Computed values

compound; case; method; remark; quadrupolar coupling C_Q(²H) [MHz]; EFG asymmetry parameter η
amorphous InGaZnO4 (cooled at 270 K/ps); "H atom (neighbours Ga at 1.55 Å (which has 3 O); nearest O at 2.79 and 2.84 Å) at an O vacancy holding one H (charge -1; as H on metal; the missing O was bonded to 1 In, 1 Ga and 2 Zn; nearest metals Ga at 1.9 Å, Zn at 2.4 Å, Zn at 2.5 Å, In at 2.9 Å and Ga at 3.4 Å)"; HSE06 on r²SCAN geometries; "such values missed their lab check, which had only other elements; a learned potential made the glass; it may ionize in a larger cell; metals trap two of the electrons, and in HSE06 such forms are almost never as stable as charge +1"; 0.080; 0.01